Simulation summary

Within r²SCAN, near-interfacial V_O defect with one S atom added, a-Al₂O₃ on a-InGaZnO₄ (0.2 Å into the amorphous InGaZnO4 from interface 1) (remark: one site in one model; a lower structure may be missing; includes a wider rearrangement of the stack; not checked against measurements) is found to have a passivation reaction energy (negative if exothermic) exchanging atoms with orthorhombic S8 (Fermi level at mid-gap of amorphous InGaZnO4) of -0.48 eV and a passivation energy by reaction with H₂S and release of H₂, negative if exothermic, Fermi level at midgap of amorphous InGaZnO₄ of -0.20 eV.